Relaxed structures from a DFT study of interstitial H near the interface of Al2O3 on Ge(001)

They can include metastable forms and reference structures, such as a clean host or a free molecule. Learned potentials proposed many of the starting structures, and made any amorphous part.

A periodic cell (Al52Ge96H5O90, net moment 1 μB), relaxed in r2SCAN:
243
Lattice="11.3521 0 0 0 11.3521 0 0.9681 0.4424 29.8057" pbc="T T T"
O 8.567 8.743 0.08
Ge 5.049 10.593 0.421
Ge 2.087 1.972 0.524
Ge 4.425 4.241 0.48
Ge 7.513 1.446 0.678
Ge 10.623 4.889 0.731
Ge 1.105 6.551 0.804
Ge 7.491 7.453 0.821
Ge 9.912 9.714 0.873
Ge 3.385 0.335 1.896
Ge 6.005 2.949 1.921
Ge 0.331 3.052 1.924
Ge 3.108 5.755 1.954
Ge 5.865 8.814 1.97
Ge 8.878 5.866 2.102
Ge 0.277 8.483 2.075
Ge 8.807 0.079 2.18
Ge 1.788 10.136 3.222
Ge 4.5 7.271 3.329
Ge 10.316 1.568 3.385
Ge 7.371 4.423 3.372
Ge 4.667 1.61 3.506
Ge 1.793 4.325 3.469
Ge 7.367 10.019 3.534
Ge 10.22 7.244 3.624
Ge 0.393 0.149 4.78
Ge 8.835 2.988 4.786
Ge 5.964 5.87 4.783
Ge 3.117 8.697 4.767
Ge 6.015 0.142 4.914
Ge 3.193 2.962 4.913
Ge 0.347 5.759 4.88
Ge 8.801 8.664 4.975
Ge 1.736 7.256 6.245
Ge 1.763 1.534 6.291
Ge 7.453 1.575 6.276
Ge 4.594 4.442 6.263
Ge 10.249 4.37 6.264
Ge 7.373 7.215 6.307
Ge 4.551 10.063 6.25
Ge 10.282 10.123 6.257
Ge 3.171 0.116 7.701
Ge 8.867 0.167 7.708
Ge 0.313 2.961 7.689
Ge 6.013 3.001 7.674
Ge 3.167 5.847 7.682
Ge 8.833 5.795 7.682
Ge 0.308 8.662 7.671
Ge 5.962 8.661 7.697
Ge 4.597 1.558 9.099
Ge 10.269 1.569 9.142
Ge 1.742 4.404 9.097
Ge 7.44 4.383 9.106
Ge 4.571 7.245 9.124
Ge 10.237 7.237 9.103
Ge 1.736 10.06 9.087
Ge 7.406 10.081 9.104
Ge 3.143 2.949 10.524
Ge 6.028 5.818 10.497
Ge 11.674 5.829 10.53
Ge 3.123 8.651 10.518
Ge 8.81 8.651 10.539
Ge 0.354 11.488 10.516
Ge 6.015 0.164 10.555
Ge 8.831 2.973 10.553
Ge 4.603 4.391 11.863
Ge 10.287 4.37 11.945
Ge 4.524 10.078 11.902
Ge 10.256 10.109 11.896
Ge 1.747 1.51 12
Ge 7.441 1.572 12.013
Ge 7.4 7.208 11.98
Ge 1.716 7.271 11.975
Ge 3.195 5.789 13.271
Ge 5.908 8.665 13.317
Ge 11.614 2.892 13.419
Ge 5.954 3.01 13.375
Ge 8.894 5.785 13.383
Ge 11.621 8.743 13.38
Ge 8.939 11.516 13.405
Ge 3.162 11.435 13.457
Ge 7.331 10.14 14.613
Ge 1.837 4.319 14.657
Ge 4.748 1.387 14.822
Ge 7.524 4.292 14.806
Ge 4.457 7.252 14.756
Ge 10.273 7.284 14.798
Ge 1.608 10.135 14.946
Ge 10.141 1.68 15.028
Ge 6.274 6.063 15.941
Ge 11.864 5.85 15.971
Ge 8.575 8.626 16.011
Ge 3.153 2.767 16.086
Ge 2.733 8.344 16.252
Ge 6.317 11.549 16.347
Ge 7.744 2.315 16.414
Ge 11.853 0.527 16.534
O 7.376 7.343 16.644
O 1.776 1.894 17.049
H 11.069 5.116 17.049
O 1.751 6.867 16.951
O 6.269 3.023 17.439
O 3.664 9.207 17.418
O 9.038 9.564 17.382
O 3.592 3.476 17.683
O 5.848 5.787 17.676
O 8.633 2.283 18.071
O 11.426 11.298 18.092
O 6.469 9.221 18.34
Al 5.161 4.263 18.384
Al 6.629 7.366 18.47
Al 1.782 3.064 18.558
H 5.016 1.136 18.748
O 1.078 8.622 18.668
Al 4.751 9.157 18.732
O 1.536 4.88 18.82
Al 1.199 6.898 18.803
Al 7.039 2.424 19.013
O 11.374 2.927 18.956
Al 8.339 9.39 19.013
O 5.774 1.156 19.339
O 10.849 6.295 19.346
O 8.157 7.565 19.332
Al 11.55 9.953 19.27
O 5.007 7.566 19.397
Al 9.846 2.166 19.496
O 6.387 3.887 19.723
O 4.211 5 19.752
O 10.01 9.217 19.849
Al 11.207 4.582 19.899
O 4.411 10.364 19.977
O 7.734 10.688 20.088
O 2.525 2.916 20.217
O 2.361 6.853 20.267
Al 9.793 7.461 20.305
O 8.015 1.918 20.404
Al 2.539 4.77 20.389
Al 6.035 11.052 20.369
O 10.197 0.7 20.575
O 9.731 3.757 20.557
Al 4.219 6.611 20.636
O 1.289 10.782 20.599
Al 2.983 10.448 21.121
Al 5.737 4.356 21.277
O 0.952 4.921 21.303
Al 8.518 0.345 21.417
O 5.723 6.12 21.533
Al 11.579 0.457 21.647
Al 8.495 3.135 21.625
O 11.143 7.457 21.693
H 3.336 5.534 21.823
Al 1.344 6.639 21.801
O 8.766 6.959 21.778
Al 2.7 2.326 21.891
O 3.429 0.639 22.024
O 6.288 11.586 22.037
O 4.639 3.224 22.059
O 6.448 8.69 22.063
O 3.19 9.035 22.07
Al 7.036 7.097 22.211
O 0.937 1.909 22.319
O 7.296 4.198 22.327
O 8.893 1.718 22.599
O 8.531 10.428 22.755
Al 10.018 7.138 23.021
Al 4.886 0.587 23.084
Al 6.81 9.904 23.212
O 11.301 10.901 23.155
O 2.597 3.225 23.476
O 1.744 6.701 23.454
Al 3.812 9.033 23.69
Al 4.312 3.448 23.801
O 7.36 6.481 23.902
O 5.101 10.36 23.858
Al 0.903 2.712 24.044
Al 9.805 10.285 24.016
Al 7.135 4.627 24.092
O 10.406 5.819 24.196
O 10 8.474 24.171
O 4.839 1.825 24.334
Al 8.895 1.868 24.317
O 10.319 2.934 24.445
O 4.446 7.635 24.433
O 5.321 4.782 24.486
O 7.398 2.797 24.576
Al 0.827 5.955 24.638
Al 1.085 10.918 24.552
O 2.606 10.025 24.673
O 7.159 9.144 24.899
O 1.334 1.248 25.046
O 9.057 11.61 25.037
O 0.915 4.277 25.152
Al 9.968 4.457 25.383
Al 4.925 6.354 25.425
Al 7.659 7.469 25.358
O 11.217 10.09 25.57
O 8.18 4.762 25.656
Al 10.744 8.258 25.916
Al 5.193 1.487 26.075
O 12.076 7.002 26.074
O 6.599 0.395 26.217
Al 7.326 3.281 26.33
Al 6.448 9.987 26.332
O 9.069 7.637 26.401
Al 3.282 10.144 26.356
O 3.747 0.587 26.481
O 6.37 6.873 26.469
O 2.792 3.104 26.643
Al 2.14 1.448 26.745
O 3.805 5.881 26.713
O 5.677 3.013 26.82
Al 8.417 11.706 26.765
O 8.531 2.186 26.93
Al 0.943 3.867 26.93
O 10.482 4.096 27.037
O 2.787 8.52 26.982
O 4.906 9.618 27.016
Al 2.18 6.843 27.249
O 1.707 10.985 27.227
O 7.952 9.98 27.365
Al 11.281 10.585 27.431
O 11.961 2.198 27.475
O 10.011 0.418 27.601
Al 3.495 4.352 27.602
O 10.744 8.908 27.639
Al 10.171 2.309 27.765
O 1.805 5.102 27.853
Al 9.015 8.661 27.937
Al 6.421 6.825 28.275
Al 3.914 8.627 28.446
O 6.28 5.189 28.881
O 8.032 7.458 28.897
H 5.561 10.556 28.875
O 2.62 1.369 29.004
O 2.581 7.323 28.972
Al 2.159 11.043 28.99
O 5.278 7.787 29.083
H 11.01 5.055 29.164
O 11.795 10.791 29.306
O 9.644 2.632 29.437
O 3.983 3.779 29.364
O 3.316 9.925 29.48
O 7.35 0.768 29.664

A periodic cell (Al52Ge96H5O90, charge +1), relaxed in r2SCAN:
243
Lattice="11.3521 0 0 0 11.3521 0 0.9681 0.4424 29.8057" pbc="T T T"
O 8.493 8.747 0.052
Ge 4.996 10.596 0.412
Ge 2.043 1.969 0.54
Ge 4.358 4.254 0.505
Ge 7.457 1.429 0.672
Ge 10.496 4.811 0.78
Ge 7.416 7.46 0.809
Ge 0.948 6.463 0.931
Ge 9.836 9.705 0.88
Ge 3.328 0.324 1.902
Ge 5.952 2.943 1.909
Ge 0.258 3 1.945
Ge 3.019 5.719 2.006
Ge 5.791 8.808 1.97
Ge 8.775 5.858 2.11
Ge 0.179 8.469 2.109
Ge 8.729 0.062 2.19
Ge 1.722 10.118 3.232
Ge 4.428 7.26 3.341
Ge 10.243 1.532 3.409
Ge 7.294 4.406 3.385
Ge 4.611 1.605 3.502
Ge 1.708 4.28 3.5
Ge 7.293 10.002 3.544
Ge 10.126 7.223 3.643
Ge 0.331 0.124 4.793
Ge 8.768 2.974 4.79
Ge 5.894 5.854 4.79
Ge 3.052 8.687 4.775
Ge 5.95 0.136 4.914
Ge 3.134 2.935 4.924
Ge 0.27 5.745 4.885
Ge 8.721 8.648 4.987
Ge 1.667 7.242 6.244
Ge 1.704 1.511 6.3
Ge 7.389 1.563 6.281
Ge 4.527 4.426 6.267
Ge 10.182 4.354 6.268
Ge 7.304 7.196 6.317
Ge 4.489 10.056 6.25
Ge 10.22 10.097 6.261
Ge 8.815 0.155 7.695
Ge 0.255 2.95 7.678
Ge 5.951 2.991 7.674
Ge 3.1 5.834 7.67
Ge 8.775 5.781 7.683
Ge 11.6 8.642 7.675
Ge 5.904 8.656 7.688
Ge 3.115 11.451 7.705
Ge 4.54 1.545 9.101
Ge 10.217 1.557 9.126
Ge 1.68 4.393 9.086
Ge 7.384 4.371 9.104
Ge 4.507 7.239 9.098
Ge 10.184 7.214 9.111
Ge 1.678 10.047 9.086
Ge 7.363 10.071 9.09
Ge 5.99 0.161 10.536
Ge 3.072 2.935 10.504
Ge 8.787 2.959 10.532
Ge 5.966 5.824 10.458
Ge 11.63 5.809 10.534
Ge 3.077 8.638 10.497
Ge 8.764 8.644 10.523
Ge 11.654 11.486 10.497
Ge 4.543 4.39 11.808
Ge 10.237 4.341 11.941
Ge 7.332 7.21 11.944
Ge 4.495 10.075 11.863
Ge 10.212 10.106 11.877
Ge 1.671 1.517 11.996
Ge 7.422 1.556 12.008
Ge 1.682 7.265 11.966
Ge 3.162 5.773 13.243
Ge 5.923 3.042 13.29
Ge 8.815 5.777 13.306
Ge 5.858 8.668 13.292
Ge 11.612 8.762 13.341
Ge 11.543 2.864 13.447
Ge 3.131 11.432 13.38
Ge 8.936 11.504 13.406
Ge 1.795 4.309 14.63
Ge 7.345 10.082 14.598
Ge 4.651 1.49 14.705
Ge 4.47 7.199 14.737
Ge 10.188 7.294 14.666
Ge 7.446 4.317 14.753
Ge 1.637 10.149 14.902
Ge 10.128 1.61 15.133
Ge 11.761 5.878 15.822
Ge 6.45 0.497 15.965
Ge 6.259 6.048 15.968
Ge 8.564 8.567 16.007
Ge 3.114 2.788 16.079
Ge 2.783 8.36 16.133
Ge 7.954 2.467 16.338
Ge 0.577 0.432 16.551
O 7.468 7.23 16.663
O 1.497 7.061 16.81
H 11.04 5.195 16.997
O 1.784 1.896 17.068
O 6.391 3.141 17.355
O 3.598 9.13 17.441
O 9.132 9.477 17.359
H 5.931 11.526 17.353
O 3.589 3.542 17.628
O 5.779 5.84 17.699
O 8.727 2.332 18.025
O 11.725 11.002 18.078
O 6.504 9.155 18.177
Al 5.261 4.215 18.372
Al 1.867 3.13 18.547
Al 6.628 7.34 18.505
Al 1.016 6.764 18.572
Al 4.806 9.172 18.653
O 1.699 5.085 18.8
Al 7.073 2.42 18.944
O 11.439 3.056 18.952
Al 8.372 9.363 18.961
O 5.79 1.297 19.202
O 1.305 8.327 19.186
O 10.777 6.214 19.321
O 8.155 7.569 19.384
Al 11.721 9.776 19.366
Al 9.896 2.225 19.494
O 5.078 7.665 19.531
O 6.641 3.957 19.715
O 4.383 4.747 19.819
O 10.086 9.16 19.822
O 4.484 10.38 19.909
Al 11.235 4.58 20.002
O 7.734 10.66 20.008
O 2.508 2.995 20.211
Al 6.049 11.295 20.167
O 8.137 1.889 20.309
Al 2.723 4.914 20.312
Al 9.809 7.433 20.309
O 10.295 0.704 20.529
O 9.795 3.746 20.645
O 1.382 10.691 20.689
Al 5.643 4.405 21.114
O 2.982 6.567 21.056
Al 3.122 10.463 21.067
Al 4.551 7.482 21.211
Al 8.581 0.33 21.298
O 1.083 4.959 21.275
Al 11.641 0.437 21.635
Al 8.43 3.131 21.558
O 5.657 6.106 21.692
O 11.211 7.385 21.716
O 8.812 6.975 21.815
Al 2.742 2.371 21.851
Al 1.432 6.606 21.913
O 6.31 11.532 21.944
O 3.477 0.639 22.003
O 3.537 8.974 22.001
O 4.626 3.244 22.057
O 6.259 8.485 22.057
Al 7.099 6.953 22.242
O 0.994 1.879 22.33
O 7.294 4.217 22.317
O 8.838 1.687 22.542
O 8.545 10.348 22.616
Al 4.955 0.622 23.02
Al 10.083 7.114 23.043
Al 6.803 9.873 22.987
O 11.288 10.897 23.153
O 2.604 3.252 23.472
O 1.791 6.686 23.576
Al 3.886 9.099 23.743
Al 4.32 3.436 23.794
O 5.174 10.38 23.793
O 7.389 6.426 23.927
Al 9.764 10.253 23.94
Al 0.937 2.689 24.047
Al 7.14 4.575 24.07
Al 8.892 1.846 24.249
O 10.429 5.808 24.243
O 10.055 8.467 24.169
O 4.829 1.803 24.328
O 10.325 2.899 24.43
O 5.319 4.762 24.502
O 7.393 2.763 24.564
O 4.453 7.691 24.558
Al 1.061 10.925 24.551
Al 0.833 5.932 24.72
O 7.262 9.101 24.71
O 2.605 10.012 24.663
O 9.035 11.578 24.979
O 1.368 1.233 25.074
O 0.921 4.243 25.178
Al 7.692 7.438 25.341
Al 9.964 4.411 25.384
Al 4.933 6.29 25.429
O 11.253 10.08 25.6
O 8.18 4.726 25.652
Al 10.754 8.269 25.932
H 4.857 8.648 25.992
Al 5.177 1.49 26.073
O 12.104 7.02 26.132
Al 6.612 10.054 26.056
O 6.617 0.437 26.178
Al 7.323 3.256 26.317
O 6.357 6.906 26.445
O 9.079 7.627 26.396
O 4.982 9.53 26.424
Al 3.217 10.157 26.385
O 3.777 0.534 26.557
O 2.823 3.071 26.649
O 3.806 5.877 26.732
Al 8.445 11.732 26.74
Al 2.153 1.437 26.805
O 5.668 3.013 26.817
O 8.535 2.186 26.933
Al 0.945 3.841 26.948
O 10.485 4.075 27.043
O 2.873 8.539 27.12
O 7.969 9.981 27.242
Al 2.178 6.806 27.292
O 1.708 10.96 27.267
Al 11.267 10.575 27.442
O 11.966 2.183 27.504
O 10.017 0.425 27.574
Al 3.523 4.319 27.614
O 10.725 8.905 27.655
Al 10.167 2.31 27.783
O 1.823 5.067 27.858
Al 8.989 8.663 27.929
Al 6.334 6.887 28.258
Al 3.632 8.522 28.762
O 6.123 5.268 28.871
O 7.944 7.496 28.87
H 5.504 10.54 28.866
O 2.611 1.369 28.991
O 5.195 7.915 28.993
O 2.391 7.271 29.06
Al 2.086 11.071 29.052
H 10.993 5.051 29.159
O 11.729 10.808 29.32
O 9.613 2.608 29.445
O 3.953 3.757 29.38
O 7.306 0.747 29.63
O 3.203 9.945 29.625

A periodic cell (Al52Ge96H5O90, charge -1), relaxed in r2SCAN:
243
Lattice="11.3521 0 0 0 11.3521 0 0.9681 0.4424 29.8057" pbc="T T T"
O 8.548 8.791 0.08
Ge 5.083 10.629 0.435
Ge 2.139 2.043 0.51
Ge 4.441 4.294 0.458
Ge 7.496 1.47 0.701
Ge 10.617 4.914 0.784
Ge 1.094 6.582 0.855
Ge 7.486 7.489 0.868
Ge 9.901 9.754 0.914
Ge 3.356 0.34 1.853
Ge 0.321 3.029 1.897
Ge 5.977 2.973 1.921
Ge 3.108 5.768 1.973
Ge 5.851 8.844 2.001
Ge 8.857 5.88 2.127
Ge 0.255 8.513 2.119
Ge 8.788 0.115 2.215
Ge 1.788 10.16 3.257
Ge 10.311 1.597 3.414
Ge 7.345 4.437 3.386
Ge 4.487 7.292 3.359
Ge 4.631 1.616 3.491
Ge 1.767 4.322 3.462
Ge 7.351 10.044 3.568
Ge 10.194 7.263 3.652
Ge 0.371 0.156 4.794
Ge 8.792 2.99 4.79
Ge 5.94 5.874 4.798
Ge 3.075 8.686 4.783
Ge 5.976 0.165 4.924
Ge 3.166 2.967 4.912
Ge 0.325 5.769 4.887
Ge 8.78 8.684 5.003
Ge 1.738 1.547 6.31
Ge 7.42 1.595 6.295
Ge 4.565 4.448 6.272
Ge 10.211 4.381 6.266
Ge 7.347 7.227 6.326
Ge 1.71 7.261 6.271
Ge 4.514 10.071 6.258
Ge 10.268 10.14 6.284
Ge 3.141 0.123 7.72
Ge 8.83 0.173 7.704
Ge 0.276 2.975 7.694
Ge 5.965 3.005 7.683
Ge 3.122 5.832 7.679
Ge 8.806 5.804 7.7
Ge 0.273 8.655 7.682
Ge 5.932 8.678 7.703
Ge 4.563 1.573 9.128
Ge 10.231 1.576 9.143
Ge 1.704 4.415 9.112
Ge 7.394 4.392 9.118
Ge 4.523 7.25 9.107
Ge 10.211 7.242 9.133
Ge 1.69 10.069 9.104
Ge 7.388 10.097 9.114
Ge 3.067 2.935 10.518
Ge 5.97 5.838 10.481
Ge 3.088 8.651 10.513
Ge 8.769 8.651 10.537
Ge 11.66 11.504 10.525
Ge 5.997 0.172 10.555
Ge 8.796 2.977 10.554
Ge 11.637 5.819 10.555
Ge 4.538 4.399 11.832
Ge 4.5 10.092 11.887
Ge 10.208 10.12 11.905
Ge 1.674 1.543 12.033
Ge 7.423 1.573 12.034
Ge 10.24 4.36 11.974
Ge 7.337 7.23 11.968
Ge 1.685 7.28 11.992
Ge 5.921 3.059 13.324
Ge 3.15 5.778 13.28
Ge 8.794 5.778 13.327
Ge 5.842 8.664 13.307
Ge 11.61 8.774 13.376
Ge 3.118 11.437 13.395
Ge 8.92 11.511 13.445
Ge 11.52 2.864 13.484
Ge 7.306 10.092 14.625
Ge 4.631 1.502 14.726
Ge 1.764 4.321 14.673
Ge 10.164 7.302 14.684
Ge 7.463 4.308 14.807
Ge 4.463 7.211 14.775
Ge 1.655 10.157 14.94
Ge 10.119 1.612 15.191
Ge 11.704 5.875 15.864
Ge 6.4 0.492 16.009
Ge 6.246 6.043 15.987
Ge 8.54 8.579 16.023
Ge 3.082 2.789 16.111
Ge 2.759 8.348 16.175
Ge 7.96 2.426 16.379
Ge 0.566 0.4 16.597
O 7.439 7.244 16.704
O 1.411 7.075 16.88
H 10.989 5.192 17.047
O 1.769 1.887 17.135
O 6.371 3.137 17.417
O 9.108 9.476 17.394
H 5.816 11.459 17.356
O 3.535 9.095 17.533
O 3.561 3.552 17.672
O 5.754 5.851 17.731
O 8.714 2.324 18.099
O 11.751 10.944 18.126
O 6.482 9.174 18.218
Al 5.25 4.222 18.394
Al 6.604 7.349 18.51
Al 1.86 3.127 18.583
Al 0.972 6.757 18.611
Al 4.785 9.187 18.692
O 1.668 5.095 18.875
Al 7.059 2.435 18.998
O 11.432 3.052 19.02
Al 8.333 9.383 18.981
O 5.766 1.333 19.305
O 10.745 6.212 19.404
O 8.123 7.585 19.411
O 1.28 8.267 19.353
Al 11.719 9.754 19.429
Al 9.874 2.228 19.549
O 5.077 7.691 19.588
O 6.651 3.988 19.758
O 4.385 4.773 19.846
O 10.067 9.16 19.861
O 4.474 10.399 19.952
Al 11.232 4.574 20.059
O 7.719 10.667 20.064
Al 6.037 11.309 20.23
O 2.502 3.024 20.259
Al 9.752 7.446 20.313
O 8.115 1.898 20.38
Al 2.734 4.92 20.355
O 10.276 0.709 20.585
O 9.796 3.744 20.716
O 1.373 10.707 20.735
Al 5.649 4.438 21.14
O 3.017 6.567 21.149
Al 3.111 10.497 21.101
O 1.076 4.997 21.337
Al 4.574 7.523 21.272
Al 8.562 0.334 21.364
Al 8.422 3.136 21.625
Al 11.635 0.462 21.676
O 5.675 6.136 21.719
O 8.802 7 21.823
O 11.228 7.438 21.849
Al 2.752 2.401 21.895
Al 1.422 6.658 21.866
O 3.477 0.667 22.04
O 3.513 9.01 22.036
O 6.292 11.518 22.018
O 4.612 3.303 22.087
O 6.236 8.514 22.159
Al 7.098 6.985 22.28
O 0.996 1.911 22.353
O 7.301 4.255 22.363
O 8.82 1.687 22.606
O 8.529 10.35 22.693
Al 4.941 0.632 23.076
Al 10.02 7.154 23.086
Al 6.793 9.896 23.118
O 11.29 10.924 23.189
O 2.609 3.284 23.51
O 1.873 6.622 23.606
Al 4.333 3.475 23.832
Al 3.876 9.152 23.779
H 2.815 6.925 23.901
O 5.14 10.401 23.888
O 7.425 6.484 23.961
Al 9.778 10.293 24.003
Al 0.929 2.712 24.072
Al 7.134 4.617 24.114
O 10.431 5.82 24.221
O 9.992 8.492 24.215
O 4.861 1.847 24.336
Al 8.877 1.866 24.316
O 4.169 7.516 24.331
O 10.31 2.931 24.436
O 5.319 4.822 24.526
O 7.391 2.808 24.594
Al 1.06 10.97 24.604
O 2.598 10.059 24.66
Al 12.127 5.93 24.769
O 7.143 9.138 24.844
O 9.036 11.598 25.022
O 1.343 1.281 25.096
O 0.906 4.264 25.185
Al 9.939 4.421 25.403
Al 7.688 7.504 25.393
Al 4.912 6.374 25.451
O 11.226 10.109 25.609
O 8.175 4.766 25.682
Al 10.725 8.319 25.972
Al 5.204 1.499 26.086
O 12.057 7.06 26.096
O 6.608 0.413 26.208
Al 6.456 10.008 26.295
Al 7.328 3.287 26.358
O 6.341 6.936 26.442
O 9.074 7.666 26.447
Al 3.252 10.199 26.407
O 3.748 0.622 26.483
O 2.77 3.157 26.671
O 3.759 5.936 26.698
O 5.683 3.018 26.817
Al 8.419 11.713 26.776
Al 2.163 1.493 26.851
O 8.55 2.19 26.907
O 4.891 9.601 26.881
Al 0.924 3.874 26.977
O 10.47 4.108 27.046
O 2.753 8.553 26.976
Al 2.141 6.894 27.306
O 7.954 9.985 27.33
O 1.712 11.019 27.253
O 11.946 2.216 27.519
Al 11.295 10.614 27.495
O 10.007 0.428 27.607
Al 3.458 4.423 27.621
O 10.751 8.938 27.681
Al 10.158 2.315 27.803
O 1.762 5.161 27.842
Al 9.019 8.709 28.012
Al 6.436 6.863 28.28
Al 3.877 8.634 28.456
O 6.31 5.223 28.843
O 2.649 1.435 28.948
O 8.019 7.502 28.917
H 5.628 10.528 28.9
O 2.555 7.37 28.996
O 5.261 7.814 29.03
Al 2.165 11.114 29.042
H 11.018 5.136 29.201
O 3.999 3.886 29.292
O 11.801 10.839 29.334
O 9.62 2.66 29.443
O 3.341 9.982 29.42
O 7.388 0.781 29.618
